Simulation summary

formula & symmetry & system & method & remark & density of states N(E) averaged over approximately E$_F$ ± 0.4 eV [states/eV per atom] \\
\hline
cubic MoSTe & F$\bar{4}$3m & fixed SnSTe cell & GGA-PBE & doubtful & 0.864 \\